First-principles data

- ordered In0.5Ga0.5N (Amm2), neutral Ga-site vacancy (V_Ga) (site 2 of 2), supercell size: 32 atoms, reference: pure elements: r2SCAN+rVV10 formation energy 7.47 eV
- ordered In0.5Ga0.5O(11-20) slab (R-3m), 4.5 Å thin film: HISS (remark: doubtful: it includes the strain energy of another functional's geometry) γ_surf 1.40 J m⁻²
- La3RhAl3Ge2 (P-62m): PBEsol (remark: without LO-TO splitting) highest Γ-point phonon frequency 311 cm-1
- CaGa2SiN4 (I-42m), neutral Si-site vacancy (V_Si), supercell size: 32 atoms, reference: pure elements: r²SCAN formation energy 11.10 eV
- Pt2GeSi2 (P-1), neutral Pt vacancy (9-fold site), 30-atom cell: HSEsol electronic density of states near the Fermi level (within about 0.4 eV) 0.277 states/eV per atom
- Ni3Co2Pt (Pm): PET-OMat-S (machine-learned potential) modulus of rigidity (Hill average) 91.63 GPa, Hill Young's modulus E_H 236.7 GPa, highest zone-center phonon frequency of the computed cell 268.8 cm-1, excess enthalpy over a mechanical mixture of P2/m NiPt and P2/m NiCo 3.758 meV/atom, polycrystalline Poisson's ratio ν (Hill average) 0.291, polycrystalline P-wave velocity 5.199 km s⁻¹
- V6Cr7 (R-3m): HISS electronic density of states near the Fermi level (within about 0.4 eV) 0.537 states/eV per atom
- LaZn3N3 (P63/mmc), neutral La-site vacancy (V_La), supercell size: 42 atoms, reference: pure elements: SevenNet-0 (machine-learned potential) formation energy 5.05 eV